CsGaHfCl6 (space group P-31c); r2SCAN+SOC; spin-splitting energy ΔE (VB) 0.00 meV; linear spin-splitting coefficient for holes 0.00 eV Å; spin splitting Δ<sub>CB</sub> 0.00 meV; SOC-induced spin-splitting parameter α (conduction band) 0.00 eV Å